{"compound": "LiNbO3-type ZnSnO3", "space_group": "R3c", "system": "+1% biaxial strain in the (11-20) plane", "method": "r2SCAN meta-GGA", "lowest q = 0 optical phonon frequency ν_opt (minus sign if imaginary) [cm⁻¹]": 104.9, "average high-frequency dielectric constant": 4.362, "zero-frequency electronic refractive index (directional average)": 2.089}
{"compound": "RbLiPdF6", "space_group": "#149", "method": "SevenNet-0 (machine-learned potential)", "lowest q = 0 optical phonon frequency ν_opt (minus sign if imaginary) [cm⁻¹]": 62.83}
{"compound": "CaHN", "space_group": "I4mm", "method": "GGA-PBEsol", "lowest q = 0 optical phonon frequency ν_opt (minus sign if imaginary) [cm⁻¹]": 243.0, "average high-frequency dielectric constant": 4.683, "zero-frequency electronic refractive index (directional average)": 2.164}
{"compound": "C15 NbCr2", "space_group": "#227", "method": "SevenNet-l3i5 (machine-learned potential)", "lowest q = 0 optical phonon frequency ν_opt (minus sign if imaginary) [cm⁻¹]": 160.4}